First-principles data

HSE06 run on CaNiSi3 (I4mm), (100) surface, 6.1 Å film finished: electronic density of states near the Fermi level (within about 0.2 eV) = 0.372 states/eV per atom
PBEsol run on Ta4CS5 (C2/m), (100) surface, 21.9 Å film finished: electronic density of states near the Fermi level (within about 0.2 eV) = 0.236 states/eV per atom
HSE03 run on In3Se4 (C2/m), (110) surface, 11.4 Å film finished: electronic density of states near the Fermi level (within about 0.2 eV) = 0.219 states/eV per atom
r2SCAN+D3(BJ)-ATM run on Pd5Ag4Zn(110) surface (P4/mmm), thickness t = 6.0 Å finished: electronic density of states near the Fermi level (within about 0.2 eV) = 0.526 states/eV per atom
MS-B86bl run on Zr2SeTe3 (P-3m1), sheet, 1 layer finished: electronic density of states near the Fermi level (within about 0.2 eV) = 0.166 states/eV per atom
r2SCAN-L run on CaMg4Ag2 (P42/mnm), (001) surface, 6.8 Å film (remark: doubtful) finished: electronic density of states near the Fermi level (within about 0.2 eV) = 0.539 states/eV per atom
LDA run on SrAgCu (P-6m2), (11-20) surface, 11.2 Å film finished: electronic density of states near the Fermi level (within about 0.2 eV) = 0.392 states/eV per atom
r2SCAN+SOC run on HfNb3C2N2 (Cm) finished: electronic density of states near the Fermi level (within about 0.2 eV) = 0.362 states/eV per atom
MS-B86bl run on TiPdNiAu(100) surface (I-4m2), thickness t = 11.5 Å finished: electronic density of states near the Fermi level (within about 0.2 eV) = 0.645 states/eV per atom
PBEsol run on Ni2CuAl (I-4m2) finished: electronic density of states near the Fermi level (within about 0.2 eV) = 0.512 states/eV per atom, average Fermi velocity = 4.768 10⁵ m/s
HSE06 run on La5InSe4(100) surface (I4/m), thickness t = 9.7 Å finished: electronic density of states near the Fermi level (within about 0.2 eV) = 0.431 states/eV per atom
LDA run on MoCr, thin (010)-oriented layer, t_film ≈ 11 Å, surface ∥ parent {110}_cubic, outermost Cr → V finished: electronic density of states near the Fermi level (within about 0.2 eV) = 0.894 states/eV per atom
rev-vdW-DF2 run on SnGeSe3 (P-31m), 2D sheet, thickness 1 layer finished: electronic density of states near the Fermi level (within about 0.2 eV) = 0.547 states/eV per atom
PBEsol run on Ni2AgIn (P-3m1), (10-10) surface, 10.2 Å film finished: electronic density of states near the Fermi level (within about 0.2 eV) = 0.702 states/eV per atom
PBEsol run on Rh5Co (P-3m1) finished: electronic density of states near the Fermi level (within about 0.2 eV) = 1.276 states/eV per atom, spin polarization near the Fermi level = -6.96 %, polycrystalline shear modulus in the Voigt-Reuss-Hill approximation = 162.5 GPa, aggregate Young's modulus Y (VRH) = 408.5 GPa, elastic tensor component C11 = 532.2 GPa, elastic tensor component C12 = 174.1 GPa
r2SCAN+D3(BJ) run on ScZr5N6(010) surface (C2/m), thickness t = 4.8 Å finished: electronic density of states near the Fermi level (within about 0.2 eV) = 0.595 states/eV per atom